Calculated properties

* hexagonal tantalum nitride (P6̄m2, hexagonal), decohesion at a (101̄0) layer of ruthenium atoms substituting for tantalum, WC-type structure, 2.95 Ru per nm² or 1 per 4 primitive cells of the plane, neutral cell, cut between atomic planes 1.70 Å apart, with N outermost on one side and Ta on the other: r²SCAN+rVV10 on r²SCAN geometries (remark: not checked against measurements; r2SCAN probably overstates the clean faces' magnetism; the clean faces are a reconstruction, which may need heat to form) change in the relaxed work of separation per Ru atom (its segregation energy from the crystal to the new surface, negative if it embrittles) -0.74 eV, relative change in the relaxed work of separation (from the pure crystal's) -7.1 %, relaxed work of separation (both faces together) 4.59 J/m²
* Cu (Fm-3m), cleavage through a sheet of Ru on Cu sites in the (111) plane, 9.04 Ru per nm² or 1 per 2 primitive cells of the plane, neutral cell, cut between atomic planes 2.06 Å apart: r²SCAN+rVV10 on r²SCAN geometries (remark: the same calculation in r2SCAN missed its lab check) change in the relaxed work of separation per Ru atom (its segregation energy from the crystal to the new surface, negative if it embrittles) 0.25 eV, relative change in the relaxed work of separation (from the pure crystal's) 9.7 %
* cubic titanium nitride (Fm3̄m, cubic), decohesion at a (100) layer of ruthenium atoms substituting for titanium, 2.79 Ru per nm² or 1 per 4 primitive cells of the plane, neutral cell, cut between atomic planes 2.12 Å apart, with Ti and N outermost on both sides: RPBE on rescaled r²SCAN geometries (remark: not checked against measurements; may depend on the slab's thickness) change in the relaxed work of separation per Ru atom (its segregation energy from the crystal to the new surface, negative if it embrittles) -0.46 eV, relative change in the relaxed work of separation (from the pure crystal's) -9.9 %, relaxed work of separation (both faces together) 1.842 J/m²